When Bi2Se2S in R-3m is calculated with r2SCAN with the gap of HSE06, with independent particles, the extinction coefficient k of the film at 365 nm is 3.64 and the thin-film refractive index (n) at λ = 365 nm is 4.55.
We ran r2SCAN with the gap of HSE06, with independent particles on FeBe4Si in F-43m and found that its extinction coefficient k of the film at 365 nm is 2.22 and its thin-film refractive index (n) at λ = 365 nm is 4.52.
We ran r2SCAN with the gap of HSE06, with independent particles on Pb4Cu2Se5 in P-3m1 and found that its extinction coefficient k of the film at 365 nm is 2.88 and its thin-film refractive index (n) at λ = 365 nm is 3.81.
When NiO2 in R-3m is calculated with r2SCAN with the gap of HSE06, with independent particles, the extinction coefficient k of the film at 365 nm is 0.84 and the thin-film refractive index (n) at λ = 365 nm is 4.40.